Computed values

At the r2SCAN+rVV10 level, O-deficient, Sc-doped monoclinic Hf$_{0.5}$Zr$_{0.5}$O$_2$ (P21/c), 6.25% of cation sites holding Sc and 1.56% of O sites empty for charge neutrality (clamped to the polar phase's (001) plane at +1% biaxial strain, in its own lowest orientation, one quasi-random Hf15Zr15Sc2O63 cell) shows an effective coordination number (ECN) of O of 3.4 and an average length of bonds to O of 2.138 Å.